{"formula": "BiRhTe", "sg": "No. 14", "xc": "r2SCAN meta-GGA", "Bi 6s electron count per atom (filled states)": 1.8, "centre of gravity of the occupied Bi 6s states with respect to the Fermi energy [eV]": -11.25, "Bi 6p electron count per atom (filled states)": 3.1, "centre of gravity of the occupied Bi 6p states with respect to the Fermi energy [eV]": -3.23, "Rh 4d electron count per atom (filled states)": 8.4, "centre of gravity of the occupied Rh 4d states with respect to the Fermi energy [eV]": -2.82}
{"formula": "Sc4Ru2RhIn", "sg": "R-3m", "xc": "r2SCAN meta-GGA", "Sc 3d electron count per atom (filled states)": 1.8, "centre of gravity of the occupied Sc 3d states with respect to the Fermi energy [eV]": -2.09, "Ru 4d electron count per atom (filled states)": 7.5, "centre of gravity of the occupied Ru 4d states with respect to the Fermi energy [eV]": -1.98, "Rh 4d electron count per atom (filled states)": 8.4, "centre of gravity of the occupied Rh 4d states with respect to the Fermi energy [eV]": -2.83}
{"formula": "FeAs2O7", "sg": "No. 5", "xc": "r2SCAN+U", "Fe 3d electron count per atom (filled states)": 5.6, "centre of gravity of the occupied Fe 3d states with respect to the Fermi energy [eV]": -5.87, "As 4s electron count per atom (filled states)": 0.5, "centre of gravity of the occupied As 4s states with respect to the Fermi energy [eV]": -9.15, "As 4p electron count per atom (filled states)": 1.2, "centre of gravity of the occupied As 4p states with respect to the Fermi energy [eV]": -5.11}
{"formula": "BaBi2O4", "sg": "No. 12", "xc": "r2SCAN+rVV10", "O 2p electron count per atom (filled states)": 5.1, "normalized first moment of the occupied O 2p projected density of states about the VBM [eV]": -1.73}
{"formula": "Dy2CdTe4", "sg": "No. 227", "xc": "r2SCAN+rVV10", "Dy 5d electron count per atom (filled states)": 1.9, "Cd 4d electron count per atom (filled states)": 10, "normalized first moment of the occupied Cd 4d projected density of states about the VBM [eV]": -8.58, "Te 5s electron count per atom (filled states)": 1.7, "normalized first moment of the occupied Te 5s projected density of states about the VBM [eV]": -10.60, "Te 5p electron count per atom (filled states)": 4.7}
{"formula": "Sc4As3Se", "sg": "Cmmm", "xc": "r2SCAN meta-GGA", "Se 4p electron count per atom (filled states)": 4.8, "centre of gravity of the occupied Se 4p states with respect to the Fermi energy [eV]": -4.78}
{"formula": "NiPt2O6", "sg": "P-31m", "xc": "r2SCAN+U", "Ni 3d electron count per atom (filled states)": 8.1, "centre of gravity of the occupied Ni 3d states with respect to the Fermi energy [eV]": -3.25, "Pt 5d electron count per atom (filled states)": 7.4, "centre of gravity of the occupied Pt 5d states with respect to the Fermi energy [eV]": -4.54, "O 2p electron count per atom (filled states)": 4.8, "centre of gravity of the occupied O 2p states with respect to the Fermi energy [eV]": -3.96}
{"formula": "Ti3PdIn4", "sg": "P4/mmm", "xc": "r2SCAN meta-GGA", "In 5p electron count per atom (filled states)": 2.4, "centre of gravity of the occupied In 5p states with respect to the Fermi energy [eV]": -3.24}